- (Ca, Hf) co-doped layered hexagonal AlN with 16.7% Ca and 16.7% Hf on the cation sites, layers held flat, epitaxially strained to the (0001) plane of the wurtzite phase at 0% biaxial strain, single Al32Ca8Hf8N48 SQS: HSE06 on r²SCAN+rVV10 geometries (remark: not checked against measurements) E_VBM − E_VBM(wurtzite film), aligned at the anions 0.43 eV, conduction band offset (this phase's CBM minus the wurtzite film's, aligned on the anions) -0.58 eV
- (Zn, Si) co-doped layered hexagonal AlN with 16.7% Zn and 16.7% Si on the cation sites, layers held flat, epitaxially strained to the (0001) plane of the wurtzite phase at +3% biaxial strain, single Al32Zn8Si8N48 SQS: HSE06 on r²SCAN+rVV10 geometries (remark: not checked against measurements) E_VBM − E_VBM(wurtzite film), aligned at the anions 0.83 eV, conduction band offset (this phase's CBM minus the wurtzite film's, aligned on the anions) 0.73 eV